Computed values

* dissociation of gaseous GeClI⁺ into GeCl and I⁺: ωB97M-V//ωB97X-D3(BJ) (remark: not checked against measurements) ΔE of dissociation at 0 K 3.54 eV
* bare α-quartz SiO2(0001), closed by siloxane bridges, band of the antisymmetric Si-O stretch of O bonded to Hf and two Si (the lower in wavenumber of 2 such; one mode per cell) at the reacting site after the step HfCl4 → HfCl3* + Cl*, cell covering 1.4 square nanometres: r2SCAN+rVV10 (remark: not checked against measurements; the product may have lower forms) infrared band strength per cell for out-of-plane polarisation 5.2 km/mol
* silicon, interstitial Zr, most stable geometry for each charge state: DFT (r2SCAN) (remark: the spin is unsure) relaxation volume ΔV<sub>rel</sub> of the 0 charge state 13.5 Å³, rate of change of formation energy with (001) in-plane biaxial tensile strain at charge 0 -103 meV/%, dE_f/dε for uniaxial stress ∥ [110] (ε > 0 in tension, q = 0, min. over orientations) -50 meV/%, strain derivative of the defect formation energy for uniaxial stress along [110] (tensile strain positive), charge state 0, maximum over defect orientations -47 meV/%
* rhombohedral antimony telluride (R-3m, rhombohedral), substitutional Sn impurity at the Sb site: HSE06 + a hydrogenic model with r2SCAN's band mass (remark: an unsure finite-size correction; spin-orbit coupling matters here, and is left out; this method missed its lab check) charge-state transition level (0/-) referenced to the VBM 0.00 eV, charge-state transition level (0/-) under the CBM 0.43 eV
* Sn–O bond-breaking reaction of HCl with the Sn(OH)<sub>3</sub>-OSn(OH)<sub>2</sub>CH<sub>3</sub> cluster (Sn-oxo photoresist model) in water, route starting with metal binding of the new group, in 1 M pre-associated etchant with 3 extra explicit solvent waters: ωB97M-V/SMD//B3LYP-D4 (remark: this method missed its lab check; the metal has fewer neighbors than in many solids, so may react far more easily than its film; the metal may hold too few waters; ωB97M-V's barriers on metals are below measured ones; forms with a further bridge, which can be much lower, were left out) activation free energy at 25 °C (largest rise from the reactants or any earlier minimum) 31.9 kJ/mol, log10 of the Eyring rate constant per bond (s⁻¹) at 25 °C and 1 M preassociated etchant 7.2
* amorphous In-Ga-Zn-O (In:Ga:Zn = 1:2:1), Ga atom (neighbours O at 1.83, 1.86 and 1.87 Å; nearest metal Zn at 2.91 Å; 1.9 Å from the defect) with the most spin in its sphere at an O vacancy (charge +1; the missing O was bonded to 2 Ga and 1 Zn; nearest metals Zn at 1.8 Å, Ga at 1.9 Å, Ga at 2.3 Å, Ga at 2.9 Å and Ga at 3.6 Å): LAK on r2SCAN geometries (remark: not checked against measurements; a learned potential made the glass; the isotropic part lacks core polarization; this form is never the stable one in HSE06) ⁶⁹Ga isotropic hyperfine coupling constant 1966 MHz, ⁶⁹Ga hyperfine tensor eigenvalue closest to zero 1891 MHz, intermediate-magnitude principal value of the ⁶⁹Ga hyperfine tensor 1893 MHz, largest-magnitude principal component of the gallium-69 hyperfine interaction 2112 MHz
* amorphous TiO2 with 4.1 OH per nm², MoCl5 adsorbed on a full inhibitor layer of bis(dimethylamino)dimethylsilane (bound by SiMe2(NMe2)2 + H* → SiC4H12N* + C2H7N; 2.0 per nm²), less one molecule per cell,, 1.46 nm² cell, gas at 10 Pa: transition-state theory on rev-vdW-DF2//r2SCAN+rVV10 (remark: not checked against measurements; one patch of a glass that a learned potential made; with estimated vibrations) log10(θ) at adsorption-desorption equilibrium for the intact molecule, 400 °C, reactions ignored -4.2
* single Ru adatom at a type-A step edge (square microfacet) of Ru(0001) with every third edge atom replaced by Sn: transition-state theory on r2SCAN+rVV10 with PBEsol's prefactor (remark: this method missed its lab check on barriers; the adatom is metastable, as it's lower once it enters or rearranges the surface; functionals disagree on its spin; the slab's magnetism may be an artefact; the added element's arrangement is assumed; the prefactor is assumed, and may be tenfold off) k<sub>ex</sub>,down per path (T = 25 °C) 390000 s⁻¹, k<sub>ex</sub>,down per path (T = 100 °C) 9.7e+06 s⁻¹, k<sub>ex</sub>,down per path (T = 250 °C) 3.7e+08 s⁻¹, k<sub>ex</sub>,down per path (T = 400 °C) 2.8e+09 s⁻¹